Computed values

PBE+D3 gives PbGeC2 [P-4m2] (+2% uniaxial strain along [110]) an energy relative to the unstrained cell of 3.265 meV/atom and a uniaxial stress, positive in tension of 3.531 GPa.
r2SCAN+D3(BJ)-ATM predicts that ZrSn3S8 [R-3m] (+1.6% uniaxial strain along [0001]) (remark: without LO-TO splitting) has a highest zone-center phonon frequency of 333 cm⁻¹.
revPBE gives sodium lanthanum tin oxide (NaLaSn2O6) [Fm-3m] a calculated smallest direct gap of 1.675 eV.
DFT-PBE gives dysprosium vanadium boride (DyV2B2) [Fddd] a volume of 14 Å³ per atom.